We ran r2SCAN meta-GGA on an O atom (bonded to 1 In, 1 Ga and 2 Zn; 3.49 Å from the defect) at interstitial H (charge -1; as H on metal; nearest metals In at 1.7 Å, Zn at 2.5 Å, Ga at 2.7 Å, Ga at 2.7 Å and Ga at 3.6 Å) in amorphous InGaZnO4 (cooled at 3 K/ps) (remark: such values missed their lab check; a learned potential made the glass; usually not the lowest form at this charge; includes a lasting rearrangement of the glass) and found that its ¹⁷O quadrupolar coupling constant C_Q is 3.40 MHz and its EFG asymmetry parameter η is 0.33.